At the r2SCAN with HSE06 band edges level, interstitial Mo in scheelite-type SrMoO4 (space group I41/a) (remark: further charges may be stable) shows an unpaired-spin count for q = +4 of 0.00, an unpaired-spin count for q = +3 of 1, an unpaired-spin count for q = +2 of 0.00, an unpaired-spin count for q = +1 of 1 and an unpaired-spin count for q = 0 of 0.00.
At the r2SCAN with HSE06 band edges level, C replacing O in orthorhombic BiBO (position 4a, x/a = 0.21, y/b = 0.31, z/c = 0.54) shows an unpaired-spin count for q = +4 of 0.00, an unpaired-spin count for q = +2 of 0.00, an unpaired-spin count for q = +1 of 1, an unpaired-spin count for q = 0 of 0.00 and an unpaired-spin count for q = -2 of 0.00.
According to r2SCAN with HSE06 band edges, an Au interstitial in orthorhombic Ba4AgAuO6 (space group Cmcm) (remark: further charges may be stable) has an unpaired-spin count for q = +1 of 0.00, an unpaired-spin count for q = 0 of 1 and an unpaired-spin count for q = -1 of 0.00.
At the r2SCAN with HSE06 band edges level, N replacing O in monoclinic K3NaTh2O6 (space group C2/c) (8f (0.15, 0.27, 0.65)) shows an unpaired-spin count for q = +1 of 2, an unpaired-spin count for q = 0 of 1 and an unpaired-spin count for q = -1 of 0.00.
According to r2SCAN+rVV10 with HSE06 band edges, N replacing Se in rhombohedral NaSmSe2 (space group R-3m) has an unpaired-spin count for q = +2 of 1, an unpaired-spin count for q = +1 of 0.00, an unpaired-spin count for q = 0 of 1 and an unpaired-spin count for q = -1 of 0.00.
At the r2SCAN with HSE06 band edges level, Nb on Mg's site in LaMg2NbN4 (space group Pmn21) shows an unpaired-spin count for q = +3 of 0.00, an unpaired-spin count for q = +2 of 1 and an unpaired-spin count for q = +1 of 2.
According to r2SCAN with HSE06 band edges, a H monovacancy in tetragonal K2MgH4 (space group I4/mmm) (crystallographic site 4e, x/a = 0, y/b = 0, z/c = 0.15) has an unpaired-spin count for q = +1 of 0.00, an unpaired-spin count for q = 0 of 1 and an unpaired-spin count for q = -1 of 0.00.
At the r2SCAN with HSE06 band edges level, a Sr monovacancy in triclinic Sr4Hf3SnO12 (space group P-1) (atomic position 2i: 0.5, 0.03, 0.25) (remark: further charges may be stable) shows an unpaired-spin count for q = +3 of 1, an unpaired-spin count for q = +2 of 0.00, an unpaired-spin count for q = -1 of 1 and an unpaired-spin count for q = -2 of 0.00.
According to r2SCAN+rVV10 with HSE06 band edges, a Ge monovacancy in orthorhombic GeAsS (space group Pnna) (crystallographic site 4c, frac. coords. [0.25, 0, 0.24]) (remark: further charges may be stable) has an unpaired-spin count for q = +2 of 0.00, an unpaired-spin count for q = 0 of 0.00, an unpaired-spin count for q = -1 of 1 and an unpaired-spin count for q = -2 of 0.00.
At the r2SCAN with HSE06 band edges level, Fe on Ga's site in β-Ga2O3 (space group C2/m) (site 4i at 0.34 0 0.19) shows an unpaired-spin count for q = +2 of 3, an unpaired-spin count for q = +1 of 2, an unpaired-spin count for q = 0 of 5 and an unpaired-spin count for q = -1 of 4.
According to r2SCAN with HSE06 band edges, Fe replacing Ga in rhombohedral CdGa4As4S (space group R3m) (position 3a, x/a = 0, y/b = 0, z/c = 0.6) has an unpaired-spin count for q = 0 of 5 and an unpaired-spin count for q = -1 of 4.
According to r2SCAN+rVV10 with HSE06 band edges, a Se monovacancy in triclinic Ge4SeS3 (space group P-1) (remark: further charges may be stable) has an unpaired-spin count for q = +2 of 0.00, an unpaired-spin count for q = 0 of 0.00, an unpaired-spin count for q = -1 of 1 and an unpaired-spin count for q = -2 of 0.00.